First-principles data

formula; space group; system; method; remark; result
CrAs2; Pnnm; -; DFT (PBEsol); not the ground state; computed E_g 0.00 eV
C12H12CrO6; R3; at 1 GPa; HSE06+D3(BJ); -; softest optical mode frequency at q = 0 (negative if unstable) 79.27 cm-1
tetragonal ZnIn2GeAs4; No. 121; -; HSE06 hybrid DFT; -; formation energy from the elements -0.29 eV atom⁻¹
orthorhombic carbon ditelluride (CTe2); No. 62; -; r2SCAN+D3(BJ); -; volume 34.9 Å³/atom
tetragonal FePtAl2; No. 123; -; EAM (force field); -; "single-crystal elastic constant C11 45.04 GPa; single-crystal elastic constant C12 116.6 GPa; single-crystal elastic constant C13 118.7 GPa; single-crystal elastic constant C33 213.2 GPa; single-crystal elastic constant C44 51.76 GPa"
tetragonal OsPt4Ni3; No. 139; -; DFT (PBEsol); -; magnetic moment 0.21 μB per atom
monoclinic mercurous azide (HgN3); No. 14; at 0.5 gigapascals; optB88-vdW; -; computed minimum direct band gap 2.662 eV
rhombohedral ordered Zr0.75Ti0.25S2; No. 166; -; rev-vdW-DF2; -; volume 22.2 Å³/atom
TlPdF3; Pm-3m; -; PBEsol+DMFT; -; computed E_g 3.31 eV
hexagonal Hf2CBi; No. 194; -; SevenNet-0 (machine-learned potential); -; softest optical mode frequency at q = 0 (negative if unstable) 30.45 cm-1
triclinic C7H5N3S6; No. 2; -; DFT-LDA; -; harmonic average of the effective mass of holes over crystal directions 1.513 m0
monoclinic ordered In0.25Al0.75P0.5Sb0.25As0.25; No. 8; +2% equibiaxial strain in (100), other strain components zero; HSE06 hybrid DFT; -; "mean nearest-neighbour distance 2.458 Å; shortest As–neighbor distance in the first coordination shell 2.480 Å; maximum first-shell As–neighbour separation r_max 2.509 Å"
hexagonal Zr6NiGa2; No. 189; -; PBEsol+DMFT; -; "largest local d moment surviving at long times in the paramagnet 0.014 μB; maximum instantaneous local moment of a d shell 1.067 μB; quasiparticle mass enhancement 1.012"
wurtzite magnesium telluride; No. 186; applied [1-100]–[11-20] shear of +5.4%; TASK; -; harmonic average of the effective mass of holes over crystal directions 0.679 m0
orthorhombic iodine azide (N3I); No. 36; at 4 gigapascals; rev-vdW-DF2; -; average electron effective mass 2.41 m0
monoclinic Hg3Zn3Se4Te2; No. 8; biaxial ε_∥ = +1.6%, (100) plane; r2SCAN meta-GGA; -; volume 28.4 Å³/atom
FeCo8; I4/mmm; +1.6% uniaxial strain along [100]; DFT (PBEsol); -; magnetic moment 1.72 μB per atom
graţianite (MnBi2S4); -; FM; TASK; -; maximum local spin moment 4.551 μB
trigonal Li3LaAs2; No. 164; -; evGW0@r2SCAN; -; computed E_g 0.74 eV
monoclinic BaAg2TiSSe3; No. 8; -; r2SCAN meta-GGA; -; "density 5.255 g/cm^3; mean nearest-neighbour distance 2.530 Å; lattice parameter a 8.461 Å; unit-cell edge length b 10.06 Å; lattice constant c 6.483 Å; lattice parameter β (conventional cell) 129.9 degrees"
monoclinic Au2Co2TeO6; No. 12; biaxial ε_∥ = +4.5%, (010) plane; MS2; -; magnetic moment 0.55 μB per atom
orthorhombic PbCd3SeTe3; No. 25; -; HSE06 hybrid DFT; -; computed minimum direct band gap 2.229 eV
monoclinic C6H9N3Te2; No. 4; -; HSE06+D3; -; average distance from the Te site to its first coordination shell 2.071 Å
Hf3Co8Au; R3m; -; r2SCAN meta-GGA; -; formation energy from the elements -0.29 eV atom⁻¹